First-principles data

Formula & Space group & Method & Remark & Formation energy [eV/atom] \\
\hline
CuMn$_{3}$Ag$_{2}$ & Pm & GAM & doubtful: it includes the strain energy of another functional's geometry & 0.18 \\